Calculated properties

- TlRe3Se4Cl2 (#2), O_Cl defect, Wyckoff position 2i (0.08, 0.92, 0.24), at the chemical potential limit that most favours the defect: r²SCAN+rVV10 with HSE06 band edges (remark: further charges may be stable) formation energy (EF = Eg/2) 1.03 eV
- hafnium tungstate (#198), O_i defect, under the most favorable growth conditions for the defect: r²SCAN with HSE06 band edges formation energy (EF = Eg/2) 2.22 eV
- gallium monoarsenide, (Ga_As–Sn_Ga) defect complex: HSE (remark: Ga_As–Sn_Ga(-1) can rearrange into a lower defect) defect magnetic moment μ in the q = -1 state 0 μB
- BaGeSi3O9 (#188), V_Ba defect, under the most favorable growth conditions for the defect: r²SCAN with HSE06 band edges (remark: further charges may be stable) formation energy (EF = Eg/2) 1.70 eV
- AuSb2F12 (#2), (100) slab, terminated by F over 2 F, from the bulk band edges: HSE ionisation energy 10.48 eV
- BaBi2O5 (Cmcm), (100) surface, ending in BaBi2O5 over BaBi2O5: r²SCAN work function Φ 4.39 eV
- Sr2ZnO3 (#62): r²SCAN ΔE_hull 6 meV/atom, cohesive energy Ec 4.80 eV/atom, density 5.47 g/cm³
- alpha-GeTe (R3m): r²SCAN+rVV10 calculated minimum direct band gap 0.73 eV, calculated band gap with SOC 0.43 eV [observed: optical gap 0.5 eV]
- Ba2Lu2O5 (#46), (110) slab, terminated by half a plane of Lu over BaO, from the bulk band edges: HSE ionisation energy 3.79 eV
- Mg2GeO4 (Pnma), Ge on Mg's site, site 4c at 0.22 0.25 0.49: HSE (remark: further charges may be stable) (2+/0) defect level above the top of the valence band 3.65 eV, (2+/0) defect level below the bottom of the conduction band 1.83 eV
- 3R-gallium monoselenide, I_Se defect, 3a position (0, 0, 0.29), optimal growth conditions for forming this defect: r²SCAN+rVV10 with HSE06 band edges E_form at the VBM (q = +1) 0.51 eV, E_form at the VBM (q = 0) 1.78 eV, E_form at the VBM (q = -1) 3.06 eV
- NaHf2(AsO4)3 (#167), small electron polaron: r²SCAN trapping energy E_trap 1.29 eV, level position below the CBM 3.87 eV, lattice deformation energy 2.58 eV
- CdZnSi2P4 (I-4), In on Cd's site, in the growth that favours it most: r²SCAN with HSE06 band edges E_form at the VBM (q = +1) -1.15 eV, E_form at the VBM (q = 0) 0.94 eV
- SbSiTe3 (#148), As_Te defect, under the most favorable growth conditions for the defect: r²SCAN+rVV10 with HSE06 band edges formation energy (EF = Eg/2) 0.03 eV
- germanium, hydrogen diffusing interstitially, q=-1: RPA+ on r²SCAN's orbitals E_mig for diffusion in three dimensions 0.62 eV
- monoclinic hafnium(IV) oxide (#14), (Sn_Hf–O_i) defect complex: HSE (remark: the host may rearrange around Sn_Hf–O_i(-4)) association energy (energy cost of separating the pair) for Sn_Hf^{2-} + O_i^{2-} → (Sn_Hf-O_i)^{4-} -0.13 eV
- ordered MgSe0.2S0.8 (#139), (112) slab, terminated by MgS over MgS, MgS and MgS, from the bulk band edges: HSE conduction band minimum below the vacuum level 2.37 eV
- La2Y3Si4 (P21/c), (001) surface, ending in Y over La and, on the other side, ending in La over 2 Si: r²SCAN surface energy γ̄ (mean of top and bottom surfaces) 1.05 J/m2, half the trace of the mean surface stress tensor (tensile positive) 0.5 N/m
- barium hexafluorohafnate (#67), Ba_i defect: HSE (remark: further charges may be stable) (2+/+) defect level above the top of the valence band 7.79 eV, (2+/+) defect level below the bottom of the conduction band 1.73 eV, (+/0) defect level above the top of the valence band 8.08 eV, (+/0) defect level below the bottom of the conduction band 1.45 eV
- AgInSeS (I212121), Se vacancy: DD-RSH-CAM (remark: further charges may be stable) (2+/0) defect level above the top of the valence band 0.63 eV, (2+/0) defect level below the bottom of the conduction band 1.01 eV, (0/−) defect level above the top of the valence band 1.62 eV, (0/−) defect level below the bottom of the conduction band 0.03 eV
- Ag2PdSnF8 (P-1), (110) surface, ending in F over F and F: r²SCAN surface energy γ 0.13 J/m2
- Ce2Ni5B4 (#12), (001) slab, terminated by half a plane of Ni over Ce: r²SCAN Ce magnetic moment (topmost sites, within atomic spheres) 0.93 μB
- orthorhombic yttrium(III) fluoride, S_F defect, direct coordinates 0.48 0.25 0.91, Wyckoff symbol 4c: HSE (remark: further charges may be stable) (3+/+) defect level above the top of the valence band 2.88 eV, (3+/+) defect level below the bottom of the conduction band 7.37 eV, (+/0) defect level above the top of the valence band 3.61 eV, (+/0) defect level below the bottom of the conduction band 6.64 eV, (0/−) defect level above the top of the valence band 5.23 eV, (0/−) defect level below the bottom of the conduction band 5.01 eV
- niobium(IV) chloride (#12), (001) slab, terminated by 2 Cl over Cl, from the bulk band edges: r²SCAN+rVV10 ionisation energy 6.80 eV